PBEsol predicts that La2NiO4 (space group Cmce) has a ΔH_f of -2.7 eV per atom.

r2SCAN gives chalcopyrite LiAlTe2 a calculated smallest direct gap of 2.783 eV.

LDA predicts that a S_Se center (6-fold site) in Sb10Se3 (space group R-3m, #166) (site fraction 1/12) has an average DOS within approximately ±0.4 eV of the Fermi level of 0.160 states/eV per atom.

PET-OMat-S (machine-learned potential) gives Zr4GeC2As (space group P-6m2, #187) an elastic stiffness constant C44 of 110.5 GPa, a VRH Poisson's ratio of 0.258, an aggregate compressional wave velocity V_P of 6.192 km s⁻¹, a shear sound speed (polycrystalline) of 3.538 km s⁻¹ and a Θ_D (elastic) of 459.1 K.

r2SCAN gives NbAuAl (space group P-6m2, #187) an average DOS within approximately ±0.4 eV of the Fermi level of 0.575 states/eV per atom.

vdW-DF predicts that In substituting for Sc (site 1 of 2) in Y3ScO6 (space group R-3) (1 in 4) (remark: doubtful: it includes the strain energy of another functional's geometry) has a substitution energy E_sub of 5.8 eV.

r2SCAN+D4 gives the (11-20) surface of BeHgS2 (space group R3m) (5.6 Å film) a VBM depth below vacuum of 6.1 eV.

PBEsol gives a Ta_Hf center (site 4 of 4) in Hf4ZrS2Se8 (space group P3m1, #156) (site fraction 1/12) (remark: doubtful: the moment doesn't fit the electron count, so bands are partly filled on this k-mesh) a total spin magnetic moment of the cell of 0.594 μB and a largest local magnetic moment (spin contribution) of 0.338 μB.

PBEsol gives a (11-20)-oriented Pb4SnS2Se3 surface (space group R-3m, #166) (slab thickness = 6.4 Å) a CBM depth below vacuum of 4.0 eV.

r2SCAN gives a neutral O interstitial in CaMgNiGe2 (space group I-4m2) (25-atom cell) an average DOS within approximately ±0.4 eV of the Fermi level of 0.416 states/eV per atom.

OFR2 predicts that Sc2Cu4Ni2Ge (space group C2/m, #12) (remark: doubtful: it includes the strain energy of another functional's geometry) has a mixing energy relative to Sc2Ni6Ge and Sc2Cu6Ge in the C2/m structure of -20.58 meV atom⁻¹.

PBEsol gives YPt3As (space group I4mm, #107) an average DOS within approximately ±0.4 eV of the Fermi level of 0.423 states/eV per atom.

LDA predicts that a (010)-oriented SnGe2SeTe2 surface (space group Cm, #8) (slab thickness = 6.3 Å) has a CBM depth below vacuum of 4.5 eV.

PBEsol gives a (010)-oriented RhGeTe surface (space group Pbca, #61) (slab thickness = 9.6 Å) a specific surface energy of 1.1 J m-2.

r2SCAN gives a neutral Al vacancy in AlB3N4 (space group P-43m) (64-atom cell, from the pure elements) a formation enthalpy of 6.5 eV.

r2SCAN predicts that a V_Ge^× center (site 9 of 11) in ordered Sn0.25Ge0.6875Si0.0625 (space group P3m1, #156) (supercell of 48 atoms) (remark: doubtful: a label or description may not fit the structure that was computed) has an average DOS within approximately ±0.4 eV of the Fermi level of 0.150 states/eV per atom.

r2SCAN predicts that ordered Zn0.25Hg0.75Te (space group Pmn21, #31) has a ΔH_f of -0.3 eV per atom.

HSE06 predicts that Na substituting for Al in Pt3Al (space group I4/mcm) (1 in 8) has a substitution energy E_sub of 3.2 eV.

PBEsol predicts that MnCo10Ni (space group Pmm2, #25) (remark: doubtful) has a net magnetic moment μ of 1.1 μ_B/atom.

PBEsol gives a Co_Ir center (site 1 of 3) in La2TiIr4Ge3 (space group C222, #21) (site fraction 1/12) an average DOS within approximately ±0.4 eV of the Fermi level of 0.685 states/eV per atom.

r2SCAN+SOC gives a (11-20)-oriented Hf2CSe surface (space group P63/mmc, #194) (slab thickness = 8.5 Å) a vacuum work function of 3.7 eV.

HSE06 gives a (111)-oriented ordered W0.5Mo0.5 surface (space group Fd-3m, #227) (slab thickness = 7.3 Å) a vacuum work function of 4.3 eV.

r2SCAN+D4 gives the (110) surface of SrCaZnAs2 (space group Cmc21) (8.2 Å film) a VBM depth below vacuum of 3.3 eV.

r2SCAN predicts that Gd2Si2O7 (space group P21/c, #14) has a net magnetic moment μ of 1.3 μ_B/atom.